First-principles data

HfZrN₂ (Pmmn) was studied in DFT (PBEsol), where its density of electronic states g(E) within roughly 0.2 eV on either side of the Fermi level equals 0.304 states/eV per atom.